Simulation summary

| Formula | Case | Theory | Remark | Result |
|---|---|---|---|---|
| amorphous multicomponent oxide with In, Ga and Zn cations in a mole ratio of 3:2:1 | O atom (bonded to 1 In, 1 Ga and 1 Zn; 3.08 Å from the defect) at interstitial H (charge -1; as H on metal; nearest metals Zn at 1.8 Å, In at 1.9 Å, Ga at 2.6 Å, Ga at 3.0 Å and In at 3.0 Å) | r²SCAN | such values missed their lab check; a learned potential made the glass; usually not the lowest form at this charge | nuclear quadrupole coupling constant C_Q of ¹⁷O -3.37 MHz; EFG asymmetry parameter η 0.69 |
| amorphous multicomponent oxide with In, Ga and Zn cations in a mole ratio of 1:4:1 | O atom (bonded to 3 Ga; 3.45 Å from the defect) at interstitial H (charge +1; as a hydroxyl; nearest metals Ga at 2.5 Å, Ga at 2.5 Å, Ga at 2.8 Å, Ga at 2.8 Å and In at 3.0 Å) | r²SCAN | such values missed their lab check; a learned potential made the glass | nuclear quadrupole coupling constant C_Q of ¹⁷O 6.31 MHz; EFG asymmetry parameter η 0.31 |
| amorphous InZnO_x (In/Zn = 2/1) | O atom (bonded to 3 In and 1 Zn; 3.00 Å from the defect) at an O vacancy holding one H (charge -1; as H on metal; the missing O was bonded to 3 In and 1 Zn; nearest metals In at 1.9 Å, In at 2.1 Å, In at 2.6 Å, Zn at 2.7 Å and In at 2.9 Å) | HSE06 on r2SCAN geometries | such values missed their lab check; a learned potential made the glass; it may ionize in a larger cell; metals trap two of the electrons, and in HSE06 such forms are almost never as stable as charge +1 | nuclear quadrupole coupling constant C_Q of ¹⁷O 1.39 MHz |
| amorphous InGaZnO4 of low density (5.24 g/cm³) | O atom (bonded to 1 In and 2 Ga; 2.70 Å from the defect) at an O vacancy (charge +2; the missing O was bonded to 1 In, 1 Ga and 1 Zn; nearest metals Zn at 1.8 Å, In at 2.3 Å, Ga at 2.5 Å, Ga at 3.5 Å and In at 4.0 Å) | r²SCAN | such values missed their lab check; a learned potential made the glass; includes a lasting rearrangement of the glass | nuclear quadrupole coupling constant C_Q of ¹⁷O 4.52 MHz; EFG asymmetry parameter η 0.52 |
| amorphous In-Ga-Zn oxide (In:Ga:Zn = 2:1:1) | O atom (bonded to 4 In; 2.87 Å from the defect) at an O vacancy holding two H (charge 0; as two H on metals; the missing O was bonded to 1 In, 2 Ga and 1 Zn; nearest metals Ga at 1.7 Å, Zn at 1.8 Å, In at 2.2 Å, Ga at 3.1 Å and In at 3.7 Å) | HSE06 on r2SCAN geometries | such values missed their lab check; a learned potential made the glass | nuclear quadrupole coupling constant C_Q of ¹⁷O -1.21 MHz |
| amorphous multicomponent oxide with In, Ga and Zn cations in a mole ratio of 5:1:3 | O atom (bonded to 4 In; 3.03 Å from the defect) at an O vacancy (charge +2; the missing O was bonded to 2 In and 2 Zn; nearest metals Zn at 1.8 Å, Zn at 2.0 Å, In at 2.4 Å, In at 2.4 Å and Ga at 3.1 Å) | r²SCAN | such values missed their lab check; a learned potential made the glass; includes a lasting rearrangement of the glass; the sign means little, as η is near 1 | nuclear quadrupole coupling constant C_Q of ¹⁷O 2.67 MHz; EFG asymmetry parameter η 0.98 |
| amorphous InGaO_x (In/Ga = 1/5) | O atom (bonded to 1 In and 2 Ga; 2.60 Å from the defect) at interstitial H (charge -1; as H on metal; nearest metals Ga at 1.6 Å, Ga at 1.7 Å, Ga at 2.7 Å, Ga at 3.1 Å and Ga at 3.1 Å) | LAK on r2SCAN geometries | such values missed their lab check; a learned potential made the glass; usually not the lowest form at this charge | nuclear quadrupole coupling constant C_Q of ¹⁷O 5.23 MHz |
| amorphous InZnO_x (In/Zn = 1/3) | O atom (bonded to 2 In and 2 Zn; 3.14 Å from the defect) at an O vacancy holding one H (charge +1; as H on metal; the missing O was bonded to 3 In and 1 Zn; nearest metals In at 2.0 Å, In at 2.3 Å, Zn at 2.6 Å, In at 2.7 Å and In at 3.6 Å) | LAK on r2SCAN geometries | such values missed their lab check; a learned potential made the glass | nuclear quadrupole coupling constant C_Q of ¹⁷O 2.55 MHz |
| amorphous InGaO_x (In/Ga = 2/1) | O atom (bonded to 3 In and 1 Ga; 2.98 Å from the defect) at an O vacancy (charge 0; the missing O was bonded to 1 In and 2 Ga; nearest metals In at 1.8 Å, Ga at 1.8 Å, Ga at 2.7 Å, Ga at 3.0 Å and In at 3.6 Å) | HSE06 on r2SCAN geometries | such values missed their lab check; a learned potential made the glass; the structure isn't a minimum in HSE06; it may ionize in a larger cell; the sign means little, as η is near 1 | nuclear quadrupole coupling constant C_Q of ¹⁷O 2.39 MHz |
| amorphous GaZnO_x (Ga/Zn = 2/1) | O atom (bonded to 3 Ga at 1.80 to 1.97 Å), quenched, defect-free, sample ID 5 | LAK on r2SCAN geometries | such values missed their lab check; a learned potential made the glass | nuclear quadrupole coupling constant C_Q of ¹⁷O 5.45 MHz |
| amorphous Ga₂O₃ | O atom (bonded to 3 Ga; 3.34 Å from the defect) at interstitial H (charge -1; as a hydroxyl; nearest metals Ga at 2.5 Å, Ga at 2.6 Å, Ga at 3.1 Å, Ga at 3.1 Å and Ga at 3.2 Å) | LAK on r2SCAN geometries | such values missed their lab check; a learned potential made the glass; metals trap two of the electrons; includes a lasting rearrangement of the glass | nuclear quadrupole coupling constant C_Q of ¹⁷O 6.10 MHz |
| amorphous GaZnO_x (Ga/Zn = 1/2) | O atom (bonded to 2 Ga and 1 Zn; 3.05 Å from the defect) at an O vacancy (charge +2; the missing O was bonded to 2 Ga and 1 Zn; nearest metals Zn at 2.8 Å, Ga at 2.9 Å, Ga at 3.0 Å, Zn at 3.0 Å and Ga at 3.3 Å) | r²SCAN | such values missed their lab check; a learned potential made the glass; includes a lasting rearrangement of the glass | nuclear quadrupole coupling constant C_Q of ¹⁷O 5.31 MHz; EFG asymmetry parameter η 0.65 |
| amorphous multicomponent oxide with In, Ga and Zn cations in a mole ratio of 1:3:6 | O atom (bonded to 2 Ga and 1 Zn; 3.37 Å from the defect) at an O vacancy (charge 0; the missing O was bonded to 2 Ga and 1 Zn; nearest metals Ga at 1.0 Å, Ga at 2.0 Å, Zn at 2.4 Å, Zn at 3.1 Å and Zn at 3.6 Å) | HSE06 on r2SCAN geometries | such values missed their lab check; a learned potential made the glass | nuclear quadrupole coupling constant C_Q of ¹⁷O 3.88 MHz |
| amorphous multicomponent oxide with In, Ga and Zn cations in a mole ratio of 2:3:1 | O atom (bonded to 1 In and 2 Ga at 1.83 to 2.16 Å), quenched, defect-free, sample ID 5 | r2SCAN with semicore states | such values missed their lab check; a learned potential made the glass | nuclear quadrupole coupling constant C_Q of ¹⁷O 4.54 MHz |
| amorphous InGaO_x (In/Ga = 1/2) | O atom (bonded to 3 In at 2.06 to 2.15 Å), quenched, defect-free, sample ID 5 | r2SCAN with semicore states | such values missed their lab check; a learned potential made the glass | nuclear quadrupole coupling constant C_Q of ¹⁷O 3.12 MHz |
| amorphous GaZnO_x (Ga/Zn = 1/1) | O atom (bonded to 1 Ga and 2 Zn; 3.36 Å from the defect) at interstitial H (charge -1; as H on metal; nearest metals Zn at 1.6 Å, Zn at 2.0 Å, Zn at 3.2 Å, Ga at 3.2 Å and Zn at 3.5 Å) | LAK on r2SCAN geometries | such values missed their lab check; a learned potential made the glass; usually not the lowest form at this charge; the sign means little, as η is near 1 | nuclear quadrupole coupling constant C_Q of ¹⁷O -4.43 MHz |
| amorphous multicomponent oxide with In, Ga and Zn cations in a mole ratio of 1:1:2 | O atom (bonded to 1 Ga and 2 Zn; 3.06 Å from the defect) at an O vacancy holding one H (charge +1; as H on metal; the missing O was bonded to 1 Ga and 3 Zn; nearest metals Zn at 1.8 Å, Zn at 1.8 Å, Zn at 2.2 Å, Ga at 2.7 Å and Zn at 3.3 Å) | HSE06 on r2SCAN geometries | such values missed their lab check; a learned potential made the glass | nuclear quadrupole coupling constant C_Q of ¹⁷O 4.77 MHz |
| amorphous InZnO_x (In/Zn = 1/1) | O atom (bonded to 2 In and 2 Zn; 2.96 Å from the defect) at an O vacancy with one H 2.0 Å away (charge -1; as H on metal; the missing O was bonded to 3 In and 1 Zn; the metals nearest to the vacant site are Zn at 1.5 Å, In at 2.0 Å, In at 2.3 Å, In at 2.8 Å and In at 3.0 Å) | HSE06 on r2SCAN geometries | such values missed their lab check; a learned potential made the glass; it may ionize in a larger cell; metals trap two of the electrons, and in HSE06 such forms are almost never as stable as charge +1 | nuclear quadrupole coupling constant C_Q of ¹⁷O 1.53 MHz |
| amorphous InGaO_x (In/Ga = 1/1) | O atom (bonded to 1 In and 2 Ga; 2.65 Å from the defect) at interstitial H (charge +1; as a hydroxyl; nearest metals In at 2.5 Å, Ga at 2.5 Å, Ga at 2.7 Å, Ga at 3.1 Å and Ga at 3.1 Å) | LAK on r2SCAN geometries | such values missed their lab check; a learned potential made the glass; includes a lasting rearrangement of the glass | nuclear quadrupole coupling constant C_Q of ¹⁷O 4.55 MHz |
| amorphous InGaO_x (In/Ga = 3/1) | O atom (bonded to 4 In; 3.46 Å from the defect) at an O vacancy holding one H (charge +1; as H on metal; the missing O was bonded to 3 In and 1 Ga; nearest metals Ga at 2.0 Å, In at 2.1 Å, In at 2.2 Å, In at 2.4 Å and In at 3.6 Å) | r²SCAN | such values missed their lab check; a learned potential made the glass | nuclear quadrupole coupling constant C_Q of ¹⁷O -1.78 MHz; EFG asymmetry parameter η 0.48 |
| amorphous multicomponent oxide with In, Ga and Zn cations in a mole ratio of 1:3:2 | O atom (bonded to 1 In and 2 Ga at 1.83 to 2.22 Å), quenched, defect-free, sample ID 8 | r2SCAN with semicore states | such values missed their lab check; a learned potential made the glass | nuclear quadrupole coupling constant C_Q of ¹⁷O 4.64 MHz |
| amorphous multicomponent oxide with In, Ga and Zn cations in a mole ratio of 2:1:3 | O atom (bonded to 2 Ga and 2 Zn at 1.81 to 2.20 Å), quenched, defect-free, sample ID 4 | LAK on r2SCAN geometries | such values missed their lab check; a learned potential made the glass | nuclear quadrupole coupling constant C_Q of ¹⁷O 3.53 MHz |
| amorphous multicomponent oxide with In, Ga and Zn cations in a mole ratio of 1:2:1 | O atom (bonded to 1 In and 2 Ga; 2.96 Å from the defect) at interstitial H (charge -1; as a hydroxyl; nearest metals In at 2.6 Å, In at 2.6 Å, Ga at 2.7 Å, Ga at 2.8 Å and Ga at 3.0 Å) | r²SCAN | such values missed their lab check; a learned potential made the glass; metals trap two of the electrons, and in HSE06 such forms are almost never as stable as charge +1; includes a lasting rearrangement of the glass | nuclear quadrupole coupling constant C_Q of ¹⁷O 4.32 MHz; EFG asymmetry parameter η 0.59 |
| amorphous GaZnO_x (Ga/Zn = 5/1) | O atom (bonded to 2 Ga and 1 Zn; 1.90 Å from the defect) at interstitial H (charge -1; as a hydroxyl; nearest metals Ga at 2.3 Å, Ga at 2.3 Å, Zn at 3.0 Å, Ga at 3.0 Å and Ga at 3.1 Å) | r²SCAN | such values missed their lab check; a learned potential made the glass; the structure isn't a minimum in HSE06; metals trap two of the electrons | nuclear quadrupole coupling constant C_Q of ¹⁷O 6.24 MHz; EFG asymmetry parameter η 0.25 |
| amorphous multicomponent oxide with In, Ga and Zn cations in a mole ratio of 3:1:1 | O atom (bonded to 3 In and 1 Ga; 3.45 Å from the defect) at an O vacancy holding one H (charge +1; as H on metal; the missing O was bonded to 2 In, 1 Ga and 1 Zn; nearest metals Ga at 1.7 Å, In at 2.2 Å, In at 2.3 Å, Zn at 2.7 Å and Ga at 3.2 Å) | LAK on r2SCAN geometries | such values missed their lab check; a learned potential made the glass; includes a lasting rearrangement of the glass | nuclear quadrupole coupling constant C_Q of ¹⁷O -1.78 MHz |
| amorphous In-Zn oxide (In:Zn = 1:2) | O atom (bonded to 4 Zn; 3.92 Å from the defect) at an O vacancy (charge +2; the missing O was bonded to 1 In and 3 Zn; nearest metals Zn at 1.9 Å, Zn at 2.3 Å, In at 2.3 Å, Zn at 2.6 Å and Zn at 2.9 Å) | r²SCAN | such values missed their lab check; a learned potential made the glass | nuclear quadrupole coupling constant C_Q of ¹⁷O 1.28 MHz; EFG asymmetry parameter η 0.35 |
| amorphous In-Ga-Zn oxide (In:Ga:Zn = 3:1:2) | O atom (bonded to 1 In, 2 Ga and 1 Zn; 3.70 Å from the defect) at interstitial H (charge -1; as a hydroxyl; nearest metals Ga at 2.4 Å, Ga at 2.5 Å, In at 2.6 Å, In at 2.7 Å and Zn at 3.2 Å) | LAK on r2SCAN geometries | such values missed their lab check; a learned potential made the glass; it may ionize in a larger cell; metals trap two of the electrons, and in HSE06 such forms are almost never as stable as charge +1 | nuclear quadrupole coupling constant C_Q of ¹⁷O -2.58 MHz |
| amorphous multicomponent oxide with In, Ga and Zn cations in a mole ratio of 5:1:6 | O atom (bonded to 4 In at 2.08 to 2.32 Å), quenched, defect-free, sample ID 6 | LAK on r2SCAN geometries | such values missed their lab check; a learned potential made the glass | nuclear quadrupole coupling constant C_Q of ¹⁷O 1.82 MHz |
| amorphous multicomponent oxide with In, Ga and Zn cations in a mole ratio of 10:1:1 | O atom (bonded to 4 In at 2.12 to 2.23 Å), quenched, defect-free, sample ID 5 | LAK on r2SCAN geometries | such values missed their lab check; a learned potential made the glass; the sign means little, as η is near 1 | nuclear quadrupole coupling constant C_Q of ¹⁷O 1.75 MHz |
| amorphous In₂O₃ | O atom (bonded to 4 In at 2.22 to 2.32 Å), quenched, defect-free, sample ID 5 | r2SCAN with semicore states | such values missed their lab check; a learned potential made the glass; the sign means little, as η is near 1 | nuclear quadrupole coupling constant C_Q of ¹⁷O 2.12 MHz |
| amorphous InZnO_x (In/Zn = 5/1) | O atom (bonded to 3 In and 1 Zn; to 3 In without the defect; 3.03 Å from the defect) at an O vacancy holding one H (charge +1; as H on metal; the missing O was bonded to 4 In; nearest metals In at 2.0 Å, In at 2.4 Å, In at 2.5 Å, In at 2.7 Å and Zn at 3.1 Å) | r²SCAN | such values missed their lab check; a learned potential made the glass | nuclear quadrupole coupling constant C_Q of ¹⁷O -2.86 MHz; EFG asymmetry parameter η 0.12 |
| amorphous multicomponent oxide with In, Ga and Zn cations in a mole ratio of 1:1:4 | O atom (bonded to 1 In, 1 Ga and 1 Zn at 1.84 to 2.11 Å), quenched, defect-free, sample ID 6 | r2SCAN with semicore states | such values missed their lab check; a learned potential made the glass | nuclear quadrupole coupling constant C_Q of ¹⁷O 4.02 MHz |